Simulation summary

r2SCAN predicts that cubic ScZr3O (Pm-3m) has a real dielectric function ε_1(633 nm) of 6.0 and an imaginary permittivity ε″ at 633 nm of 34.

r2SCAN predicts that tetragonal Y5Pd4Cu (P4/mmm) has a real dielectric function ε_1(633 nm) of -6.4 and an imaginary permittivity ε″ at 633 nm of 8.0.

r2SCAN gives hexagonal PrPdZn (P-62m) a real dielectric function ε_1(633 nm) of -4.4 and an imaginary permittivity ε″ at 633 nm of 17.

r2SCAN predicts that CaYCu2 (P4/mmm) has a real dielectric function ε_1(633 nm) of -3.1 and an imaginary permittivity ε″ at 633 nm of 6.4.

r2SCAN gives orthorhombic Ca2Pt2Ge3 (Cmcm) a real dielectric function ε_1(633 nm) of 9.2 and an imaginary permittivity ε″ at 633 nm of 16.

r2SCAN gives hexagonal Rh6Ge2Si (P-62m) a real dielectric function ε_1(633 nm) of -8.3 and an imaginary permittivity ε″ at 633 nm of 23.

r2SCAN gives tetragonal CaRhAs2 (I4/mmm) a real dielectric function ε_1(633 nm) of -2.2 and an imaginary permittivity ε″ at 633 nm of 11.

r2SCAN gives orthorhombic NbV3C2 (Imma) a real dielectric function ε_1(633 nm) of 3.1 and an imaginary permittivity ε″ at 633 nm of 22.

r2SCAN gives Sc2MgPt2 (P4/mbm) a real dielectric function ε_1(633 nm) of -8.5 and an imaginary permittivity ε″ at 633 nm of 13.

r2SCAN gives CaAuSi (C2/m) a real dielectric function ε_1(633 nm) of 3.0 and an imaginary permittivity ε″ at 633 nm of 15.

r2SCAN gives orthorhombic Ba2CaZn3 (Cmmm) a real dielectric function ε_1(633 nm) of -6.0 and an imaginary permittivity ε″ at 633 nm of 11.

r2SCAN predicts that orthorhombic Ca5PtAu2 (Pbam) has a real dielectric function ε_1(633 nm) of -9.9 and an imaginary permittivity ε″ at 633 nm of 12.

r2SCAN predicts that tetragonal CaPtCuGa2 (P4/nmm) has a real dielectric function ε_1(633 nm) of -13 and an imaginary permittivity ε″ at 633 nm of 13.

r2SCAN predicts that orthorhombic Sc2Rh3Al (Cmmm) has a real dielectric function ε_1(633 nm) of -2.6 and an imaginary permittivity ε″ at 633 nm of 15.

r2SCAN gives cubic Sc2Rh (Fd-3m) a real dielectric function ε_1(633 nm) of 7.3 and an imaginary permittivity ε″ at 633 nm of 22.

r2SCAN predicts that hexagonal La3Pt2ZnIn3 (P-62m) has a real dielectric function ε_1(633 nm) of -6.6 and an imaginary permittivity ε″ at 633 nm of 18.

r2SCAN gives orthorhombic Fe3B (Cmcm) a real dielectric function ε_1(633 nm) of -1.2 and an imaginary permittivity ε″ at 633 nm of 22.

r2SCAN predicts that Ca3Ag3Au2 (P-62m) has a real dielectric function ε_1(633 nm) of -11 and an imaginary permittivity ε″ at 633 nm of 9.4.

r2SCAN predicts that GeIrO4 (Cmmm) has a real dielectric function ε_1(633 nm) of 4.1 and an imaginary permittivity ε″ at 633 nm of 0.37.

r2SCAN gives orthorhombic LaIrGa (Pnma) a real dielectric function ε_1(633 nm) of 1.2 and an imaginary permittivity ε″ at 633 nm of 18.

r2SCAN predicts that tetragonal BaY4Ag5 (P4/mmm) has a real dielectric function ε_1(633 nm) of -1.6 and an imaginary permittivity ε″ at 633 nm of 6.1.

r2SCAN predicts that Ca3Zn2 (P42/mnm) has a real dielectric function ε_1(633 nm) of -13 and an imaginary permittivity ε″ at 633 nm of 8.0.

r2SCAN predicts that rhombohedral Y2Ru3Ga (R-3m) has a real dielectric function ε_1(633 nm) of -7.5 and an imaginary permittivity ε″ at 633 nm of 22.

r2SCAN predicts that trigonal Zr2S3 (P-31c) has a real dielectric function ε_1(633 nm) of -1.1 and an imaginary permittivity ε″ at 633 nm of 4.5.

r2SCAN gives Ca2Ag3Ga (Cm) a real dielectric function ε_1(633 nm) of -11 and an imaginary permittivity ε″ at 633 nm of 16.

r2SCAN predicts that orthorhombic YU3P4 (Cmmm) has a real dielectric function ε_1(633 nm) of 6.9 and an imaginary permittivity ε″ at 633 nm of 8.0.

r2SCAN predicts that tetragonal Nb5Mo4Al (P4/mmm) has a real dielectric function ε_1(633 nm) of -2.8 and an imaginary permittivity ε″ at 633 nm of 32.

r2SCAN predicts that monoclinic Hg2(HF2)F4 (C2/m) has a real dielectric function ε_1(633 nm) of 1.4 and an imaginary permittivity ε″ at 633 nm of 0.34.

r2SCAN predicts that tetragonal Mg2PdSn2 (I41/amd) has a real dielectric function ε_1(633 nm) of 12 and an imaginary permittivity ε″ at 633 nm of 37.

r2SCAN predicts that orthorhombic Ba2Ni3Si5 (Ibam) has a real dielectric function ε_1(633 nm) of 3.8 and an imaginary permittivity ε″ at 633 nm of 14.

r2SCAN predicts that Hf5N4 (I4/m) has a real dielectric function ε_1(633 nm) of -0.80 and an imaginary permittivity ε″ at 633 nm of 26.

r2SCAN gives orthorhombic Ca3Mg2In3 (Immm) a real dielectric function ε_1(633 nm) of -7.6 and an imaginary permittivity ε″ at 633 nm of 24.